{"compound": "TlCN₂", "space_group": "P6₃/mmc", "method": "PET-OMAD-S (machine-learned potential)", "ΔH_f [eV per atom]": 0.36}
{"compound": "Li₄MoO₄", "space_group": "I4/m", "method": "DFT-LDA", "remark": "doubtful: it includes the strain energy of another functional's geometry", "ΔH_f [eV per atom]": -2.14}